Simulation summary

Pt2Si(112) [I4/mmm] contact on Ba3P2O8(01-15) [R-3m]
functional: r2SCAN+rVV10 with HSE06 band edges
remark: this method failed a lab check: a barrier's change between two metals on one substrate
n-type Schottky barrier: 3.48 eV
p-type Schottky barrier: 3.58 eV

RuO2(100) [P4_2/mnm] on top of CsPbCl3(110) [Pm-3m]
functional: r2SCAN+rVV10
shortest distance across the interface: 2.25 Å
potential step due to the interface dipole: 0.521 eV

K(110) [Im-3m] contact on WS2(0001) [P6_3/mmc]
functional: r2SCAN+rVV10 with HSE06 band edges
remark: this method failed a lab check: a barrier's change between two metals on one substrate
n-type Schottky barrier: 0.430 eV
p-type Schottky barrier: 1.07 eV

ScB2(10-11) [P6/mmm] on top of Au(100) [Fm-3m], fit 2
functional: r2SCAN+rVV10
ideal work of separation (W_sep): 2.96 J/m2
shortest distance across the interface: 2.18 Å
ΔΦ (film relative to the substrate): -1.41 eV

B(01-12) [R-3m] on top of Sr4P2O(001) [I4/mmm]
functional: r2SCAN+rVV10
ideal work of separation (W_sep): 2.07 J/m2
shortest distance across the interface: 2.02 Å
potential step due to the interface dipole: 1.93 eV

I41/amd Mg2NF(001) on F-43m InAs(110)
functional: r2SCAN+rVV10 with HSE06 band edges
VBM of the film relative to the substrate: -0.546 eV
CBM of the film relative to the substrate: 2.84 eV

K2PtS2(011) [Immm]/Ge(100) [Fd-3m] interface, fit 2
functional: r2SCAN+rVV10 with HSE06 band edges
VBM of the film relative to the substrate: -1.68 eV
CBM of the film relative to the substrate: 0.0494 eV

AlN(10-10) [P6_3mc] on top of BaS3(001) [P-42_1m]
functional: r2SCAN+rVV10
ideal work of separation (W_sep): 0.917 J/m2
shortest distance across the interface: 1.79 Å
potential step due to the interface dipole: -0.727 eV

LaSb(100) [Fm-3m] on top of W(110) [Im-3m]
functional: r2SCAN+rVV10
ideal work of separation (W_sep): 2.31 J/m2
shortest distance across the interface: 2.69 Å
ΔΦ (film relative to the substrate): -1.18 eV

WSi2(101) [I4/mmm] on top of PtCoO2(01-12) [R-3m]
functional: r2SCAN+rVV10
ideal work of separation (W_sep): 2.39 J/m2
shortest distance across the interface: 1.71 Å
ΔΦ (film relative to the substrate): 0.0645 eV

YSi on top of AlGaSb2(001)
functional: r2SCAN meta-GGA
γ_int: 0.106 J/m2

Fm-3m PbTe(100) on F-43m CdTe(100)
functional: r2SCAN+rVV10
ideal work of separation (W_sep): 0.559 J/m2
shortest distance across the interface: 3.12 Å
potential step due to the interface dipole: -0.483 eV

1L SnSe in contact with CoSi2(111)
functional: r2SCAN+rVV10 with HSE06 band edges
remark: the sheet didn't stay whole; this method failed a lab check: a barrier's change between two contacts, against spectra
n-type Schottky barrier: 1.01 eV
p-type Schottky barrier: 0.537 eV

R-3m RbLuS2(0001) on R-3c Al2O3(0001)
functional: r2SCAN+rVV10
ideal work of separation (W_sep): 0.525 J/m2
shortest distance across the interface: 2.51 Å
potential step due to the interface dipole: -2.72 eV

KNbO3/K0.5Ag0.5TaO3 on KNbO3(001)
functional: a dielectric-dependent hybrid + SOC
remark: this method failed a lab check: barrier for electrons
CBM of the second layer relative to the first layer: 0.750 eV

TbMg(110) [Pm-3m] on top of YMg(110) [Pm-3m]
functional: r2SCAN+rVV10
ideal work of separation (W_sep): 2.25 J/m2
shortest distance across the interface: 3.28 Å
ΔΦ (film relative to the substrate): -0.0586 eV

Cr on top of AlAs(110)
functional: r2SCAN meta-GGA
γ_int: 1.83 J/m2

Ge(100) [Fd-3m] on top of SrZrO3(100) [Pm-3m]
functional: r2SCAN+rVV10
shortest distance across the interface: 1.94 Å
potential step due to the interface dipole: 3.05 eV

Na(110) [Im-3m] on top of YTaO4(001) [P2/c]
functional: r2SCAN+rVV10
remark: this method failed a lab check: work of separation
ideal work of separation (W_sep): 0.571 J/m2

V3Si(111) [Pm-3n] contact on MoS2(0001) [P6_3/mmc]
functional: r2SCAN+rVV10 with HSE06 band edges
remark: this method failed a lab check: a barrier's change between two metals on one substrate
n-type Schottky barrier: 0.797 eV
p-type Schottky barrier: 0.650 eV

interface of InP with Mg0.8125Cd0.1875Se, strained to InP (110)
functional: HSE06 + SOC
VBM of the first layer relative to the second layer: 1.10 eV
calculated Eg(first layer): 1.38 eV
calculated Eg(second layer): 3.02 eV

film of Os3Mo on a-HfO2
functional: r2SCAN with HSE06 band edges
remark: a learned potential made the glass; doubtful
p-type Schottky barrier: 3.66 eV

In(101) [I4/mmm] on top of Ta2AlC(0001) [P6_3/mmc], fit 2
functional: r2SCAN+rVV10
ideal work of separation (W_sep): 3.18 J/m2
shortest distance across the interface: 2.88 Å
ΔΦ (film relative to the substrate): -1.26 eV

AgI(110) [F-43m] on top of BN(110) [F-43m]
functional: r2SCAN+rVV10
ideal work of separation (W_sep): 0.217 J/m2
shortest distance across the interface: 3.29 Å
potential step due to the interface dipole: -0.0579 eV